Calculated properties

According to HSE06, ScBiSbInO6 (R3) has a calculated band gap Eg of 4.27 eV.

At the WC level, GeSiO4 (Cmmm) (-1% biaxial strain in the (001) plane) shows a calculated lowest direct bandgap of 3.296 eV.